With HSE06+D3(BJ), we obtain for Bi2CN17 (P1) (far pair) (remark: doubtful: it includes the strain energy of another functional's geometry) an E(pair) − E(isolated defects) of -0.012 eV.
Calculations on rock-salt GdP(001) (11.3-Å-thick slab) with PBEsol+SOC yield a DOS within ~0.2 eV of E_F of 0.085 states/eV per atom, a maximum local spin moment of 6.760 μB and a maximum absolute site-resolved orbital moment m_orb of 0.027 μB.